Computed values

r²SCAN+U gives RbMnHP₃O₁₀ [No. 15] a μ_Mn of 3.37 μ_B.

r2SCAN meta-GGA predicts that Ti4Pd4Au [I4/mmm] has a μ_Ti of 0.37 μ_B, a μ_Pd of 0.07 μ_B and a μ_Au of 0.04 μ_B.

r2SCAN meta-GGA predicts that UPSe [No. 129] has a μ_U of 2.28 μ_B, a μ_P of -0.05 μ_B and a μ_Se of -0.06 μ_B. In the lab, it shows an ordered moment of 1.4 μB (ZrSiS type, for U).

r2SCAN meta-GGA predicts that La₄Fe [No. 43] has a μ_Fe of -0.12 μ_B.

r2SCAN meta-GGA predicts that NbFe₂Ni₈ [No. 12] has a μ_Nb of -0.14 μ_B and a μ_Fe of 3.12 μ_B.

r²SCAN+U gives AgCuCo₂F₈ [No. 65] a μ_Ag of -0.38 μ_B, a μ_Cu of -0.93 μ_B and a μ_Co of 2.59 μ_B.

r2SCAN meta-GGA gives RbNaTcF₆ [No. 163] a μ_Tc of 1.74 μ_B and a μ_F of 0.07 μ_B.

r2SCAN meta-GGA predicts that WNi₂Rh₃ [No. 65] has a μ_W of -0.06 μ_B and a μ_Ni of 0.59 μ_B.

r²SCAN+U predicts that Rb₂UCl₅F [No. 8] has a μ_U of 1.61 μ_B.

r²SCAN+U predicts that Fe₆OF₁₁ [No. 38] has a μ_O of 0.27 μ_B.

r2SCAN meta-GGA gives Sc2NpPuO8 [Cmmm] a μ_Np of 1.11 μ_B and a μ_Pu of 3.43 μ_B.

r2SCAN meta-GGA predicts that Ni₃Rh₂ [No. 71] has a μ_Rh of 0.92 μ_B.

r2SCAN meta-GGA gives Ce₂Pd₂In [No. 127] a μ_Ce of 0.84 μ_B.

r2SCAN meta-GGA gives Rb₃Eu(PO₄)₂ [No. 164] a μ_Eu of 5.98 μ_B.

r2SCAN meta-GGA predicts that Ce₂CrIrP₂O₂ [No. 115] has a μ_Ce of 0.61 μ_B, a μ_Cr of 2.46 μ_B, a μ_Ir of -0.12 μ_B and a μ_P of -0.10 μ_B.

r²SCAN+rVV10 gives Tl₂CuPa₂S₆ [No. 12] a μ_Pa of 0.44 μ_B.